When Al1 Hf1 S2 (space group R-3m, #166) is calculated with DFT (LDA), the density of states within about 0.2 eV of the Fermi level is 0.424 states/eV per atom.

When C3 Hf2 (space group Cmcm, #63) is calculated with DFT-r2SCAN, the density of states within about 0.2 eV of the Fermi level is 0.128 states/eV per atom.

We ran DFT-PBEsol on NbCr6Mo (space group P4/mmm) (+1.12% shear strain between [100] and [001]) and found that its density of states within about 0.2 eV of the Fermi level is 0.553 states/eV per atom, its energy relative to the unstrained cell is 0.456 meV/atom and its shear stress is 1.041 GPa.

When RuPtAgAl (space group F-43m) is calculated with PBEsol+SOC, the density of states within about 0.2 eV of the Fermi level is 1.205 states/eV per atom, the largest spin moment on one atom is 0.394 μB and the largest orbital moment on one atom, in size is 0.066 μB.

When Ca1 Cu1 O2 (space group Cmmm, #65) (ε = +1.5% along [001], all other strain components zero) is calculated with r2SCAN+D3(BJ), the density of states within about 0.2 eV of the Fermi level is 0.272 states/eV per atom.

When C2 Cr1 N2 Ti3 (space group P3m1, #156) is calculated with HISS+SOC, the density of states within about 0.2 eV of the Fermi level is 0.201 states/eV per atom.

We ran SCAN on Ga1 Ir3 La2 Si4 (space group P-4m2, #115) and found that its density of states within about 0.2 eV of the Fermi level is 0.601 states/eV per atom.

When Ba1 F1 Ga1 Si1 (space group P4/nmm, #129) (same cell size and shape as BaAlSiF) is calculated with DFT-PBEsol (remark: doubtful), the density of states within about 0.2 eV of the Fermi level is 0.124 states/eV per atom.